Computed values

[GGA-PBEsol] PtNi3 (C2/m, monoclinic): net magnetic moment = 0.60 μB/atom; vs expt.: Ni0.75Pt0.25 (alloy): saturation moment per atom 0.44 μB
[PBE0@PBE] SnGeSeTe (Pm, monoclinic), two-dimensional structure, 2L: calculated band gap = 1.10 eV
[HSE06@PBE] SnGe3Si2N8 (Imm2, orthorhombic): calculated widest gap near the Fermi level = 3.574 eV, calculated gap between filled and empty levels = 3.574 eV
[optB88-vdW] Cu2Al3, (010) film, about 9 Å thick ({331} on the underlying cubic axes), with Mg for the outermost Al: work function = 3.34 eV
[GGA-PBE] AlAs, (110) surface slab, thickness of about 12 Å, with substitution of the outermost As by P: calculated band gap = 0.95 eV
[r²SCAN] HfSiO4 (Pmn21, orthorhombic), (100)-oriented surface, 4.5 Å thick layer (remark: doubtful: it includes the strain energy of another functional's geometry): surface energy = 1.60 J/m2
[GGA-PBEsol] CaMgF4 (Cmmm, orthorhombic), (010)-oriented surface, 3.6 Å thick layer (remark: doubtful: it includes the strain energy of another functional's geometry): surface energy = 0.69 J/m2
[HSE06@PBE] ordered AlP0.2As0.8 (Cm, monoclinic), (010)-oriented surface, 4.0 Å thick layer: calculated smallest direct gap = 2.869 eV
[GGA-PBEsol] VTaC2 (P4/mmm, tetragonal), O_C (next to 4 Ta and 2 V), 1/16 substitution: density of states within about 0.4 eV of the Fermi level = 0.481 states/eV per atom
[r²SCAN] W2MoReSe8, sheet (remark: doubtful: it includes the strain energy of another functional's geometry): formation energy = -0.50 eV/atom
[GGA-PBEsol] PdTeSe (P3m1), (11-20) surface, 3.9 Å film: electron affinity = 4.18 eV
[GGA-PBEsol] SrGa2Al2 (C2/m, monoclinic), (010)-oriented surface, 6.6 Å thick layer (remark: doubtful): density of states within about 0.2 eV of the Fermi level = 0.551 states/eV per atom
[MACE-MPA-0 (machine-learned potential)] NbW3Te8 (Pm), In substituting for Nb, 1 in 4 (remark: doubtful: it includes the strain energy of another functional's geometry): substitution energy = 2.18 eV
[GGA-PBEsol] TiPtSi2 (Pmn21, orthorhombic), (100)-oriented surface, 8.1 Å thick layer: density of states within about 0.2 eV of the Fermi level = 0.506 states/eV per atom
[MS2] BiSbSTe2 (R3m, rhombohedral), two-dimensional structure, 1 layer thick (remark: doubtful: it includes the strain energy of another functional's geometry): formation energy = -0.16 eV/atom
[r2SCAN+rVV10] ordered Bi2S1.5Se1.5 (Pm, monoclinic) (remark: doubtful: it includes the strain energy of another functional's geometry): formation energy = -0.45 eV/atom